{"formula": "rhombohedral NaAsF₆", "xc": "r2SCAN meta-GGA", "mass density [g/cm3]": 3.21, "energy above the lowest-energy combination of other phases [meV atom⁻¹]": -187}
{"formula": "SnGeO2", "sg": "P-1", "xc": "vdW-DF3-opt2", "mass density [g/cm3]": 5.16, "energy above the lowest-energy combination of other phases [meV atom⁻¹]": 35}
{"formula": "ScZr2Po6", "sg": "P-31m", "xc": "r²SCAN+rVV10", "mass density [g/cm3]": 8.27, "energy above the lowest-energy combination of other phases [meV atom⁻¹]": 8, "E_coh per atom [eV per atom]": 4.23, "total density of states (TDOS) at E_F [per eV per atom]": 0.25}
{"formula": "NaTl2PO4", "sg": "P21/m", "xc": "r2SCAN meta-GGA", "mass density [g/cm3]": 6.69, "energy above the lowest-energy combination of other phases [meV atom⁻¹]": 16, "E_coh per atom [eV per atom]": 4.38}
{"formula": "BaHo3Ir3", "sg": "P4/nmm", "xc": "r2SCAN meta-GGA", "mass density [g/cm3]": 11.97, "energy above the lowest-energy combination of other phases [meV atom⁻¹]": 53, "total density of states (TDOS) at E_F [per eV per atom]": 0.42}
{"formula": "ThTiF₈", "sg": "Amm2", "xc": "r²SCAN+rVV10", "mass density [g/cm3]": 4.63, "energy above the lowest-energy combination of other phases [meV atom⁻¹]": 45, "E_coh per atom [eV per atom]": 5.84}
{"formula": "Na₃ZnGaO₄", "sg": "Pc", "xc": "r2SCAN meta-GGA", "mass density [g/cm3]": 3.52, "energy above the lowest-energy combination of other phases [meV atom⁻¹]": 120, "E_coh per atom [eV per atom]": 3.76}
{"formula": "TiPdPt₂", "sg": "P4/nmm", "xc": "r2SCAN meta-GGA", "mass density [g/cm3]": 15.03, "E_coh per atom [eV per atom]": 5.83, "total density of states (TDOS) at E_F [per eV per atom]": 0.486}
{"formula": "CaPdH", "sg": "P4/mmm", "xc": "r2SCAN meta-GGA", "mass density [g/cm3]": 5.37, "energy above the lowest-energy combination of other phases [meV atom⁻¹]": 65, "E_coh per atom [eV per atom]": 3.47, "total density of states (TDOS) at E_F [per eV per atom]": 0.28}
{"formula": "InAlI4", "sg": "I-4", "xc": "r²SCAN+rVV10", "mass density [g/cm3]": 4.38, "energy above the lowest-energy combination of other phases [meV atom⁻¹]": 36, "E_coh per atom [eV per atom]": 2.69}
{"formula": "Tl2CuRhCl6", "sg": "R3", "xc": "r2SCAN meta-GGA", "mass density [g/cm3]": 5.29, "energy above the lowest-energy combination of other phases [meV atom⁻¹]": -3, "E_coh per atom [eV per atom]": 3.09}
{"formula": "LaNi₂P₂", "sg": "I4/mmm", "xc": "DFT (PBE)", "mass density [g/cm3]": 6.79, "energy above the lowest-energy combination of other phases [meV atom⁻¹]": 15, "E_coh per atom [eV per atom]": 5.15, "total density of states (TDOS) at E_F [per eV per atom]": 0.40}
{"formula": "LiSi₁₁BO₂₄", "sg": "P1", "xc": "r2SCAN meta-GGA", "mass density [g/cm3]": 1.55, "energy above the lowest-energy combination of other phases [meV atom⁻¹]": 52, "E_coh per atom [eV per atom]": 6.36}
{"formula": "CaZnOS", "sg": "P6₃mc", "xc": "r2SCAN meta-GGA", "mass density [g/cm3]": 3.69, "energy above the lowest-energy combination of other phases [meV atom⁻¹]": 5, "E_coh per atom [eV per atom]": 4.43, "experiment": "density 3.66 g/cm³ (hexagonal, calculated from lattice parameters)"}
{"formula": "YPt3S4", "sg": "Pm-3n", "xc": "r²SCAN+rVV10", "mass density [g/cm3]": 9.16, "energy above the lowest-energy combination of other phases [meV atom⁻¹]": 82, "E_coh per atom [eV per atom]": 5.38, "total density of states (TDOS) at E_F [per eV per atom]": 0.43}
{"formula": "AgSe", "sg": "Fm3̄m", "xc": "r2SCAN meta-GGA", "mass density [g/cm3]": 7.56, "E_coh per atom [eV per atom]": 2.76, "total density of states (TDOS) at E_F [per eV per atom]": 0.529}
{"formula": "LiCaHf₂Sn₂", "sg": "P4̄m2", "xc": "DFT (PBE)", "mass density [g/cm3]": 7.62, "energy above the lowest-energy combination of other phases [meV atom⁻¹]": 255, "E_coh per atom [eV per atom]": 3.98, "total density of states (TDOS) at E_F [per eV per atom]": 0.61}
{"formula": "Re2B", "sg": "I4/mcm", "xc": "DFT (PBE)", "mass density [g/cm3]": 18.17, "energy above the lowest-energy combination of other phases [meV atom⁻¹]": 81, "E_coh per atom [eV per atom]": 7.48, "total density of states (TDOS) at E_F [per eV per atom]": 0.42}
{"formula": "NaLuO₂", "sg": "R3̄m", "xc": "r2SCAN meta-GGA", "mass density [g/cm3]": 7.22, "E_coh per atom [eV per atom]": 5.80}
{"formula": "ZrRhGe", "sg": "Pnma", "xc": "r²SCAN+rVV10", "mass density [g/cm3]": 8.91, "energy above the lowest-energy combination of other phases [meV atom⁻¹]": -94, "E_coh per atom [eV per atom]": 6.31, "total density of states (TDOS) at E_F [per eV per atom]": 0.61}
{"formula": "SrZnSi", "sg": "P6₃/mmc", "xc": "r2SCAN meta-GGA", "mass density [g/cm3]": 4.21, "energy above the lowest-energy combination of other phases [meV atom⁻¹]": -59, "E_coh per atom [eV per atom]": 3.16, "total density of states (TDOS) at E_F [per eV per atom]": 0.17, "experiment": "density 4.13 g/cm³ (Ni2In type, direct density measurement)"}
{"formula": "MgIn₂O₂Cl₄", "sg": "C2/m", "xc": "vdW-DF-cx", "mass density [g/cm3]": 3.91, "energy above the lowest-energy combination of other phases [meV atom⁻¹]": 4}
{"formula": "ZrSe4I", "sg": "Cmc21", "xc": "optB86b-vdW", "mass density [g/cm3]": 5.11, "total density of states (TDOS) at E_F [per eV per atom]": 0.378}
{"formula": "AlSb", "xc": "r²SCAN+rVV10", "mass density [g/cm3]": 4.23, "energy above the lowest-energy combination of other phases [meV atom⁻¹]": -238, "E_coh per atom [eV per atom]": 3.51, "experiment": "density 4.26 g/cm³ (cubic, 298 K), cohesive energy 160 kcal/mol"}